DFT results

According to DD-PBE0 on HSE06 geometries, a Sb dopant on an Al site in alpha-Al2O3 (charge -1, spin 1/2, about C3 symmetry, nucleus: Al with 6 O at 1.85 to 2.00 Å, 4.63 Å from the atom with the most spin, mean of 3 alike) (remark: the isotropic part lacks core polarization) has a ²⁷Al isotropic hyperfine coupling constant of 4.92 MHz and a ²⁷Al dipolar hyperfine coupling b (A_∥ = a_iso + 2b) of 0.52 MHz.